According to LAK on r2SCAN geometries, an O atom (neighbours Ga at 1.86 Å (which has 5 O), In at 2.16 Å (6 O), In at 2.22 Å (5 O); 2.62 Å from the defect) at interstitial H (charge -1; as H on metal; nearest metals Zn at 1.6 Å, In at 2.1 Å, Ga at 2.3 Å, Ga at 2.9 Å and Ga at 3.0 Å) in amorphous InGaZnO4 (cooled at 270 K/ps) (remark: such values missed their lab check; a learned potential made the glass; usually not the lowest form at this charge) has a NQCC C_Q for ¹⁷O of 4.76 MHz and an asymmetry parameter η of the electric field gradient tensor of 0.65.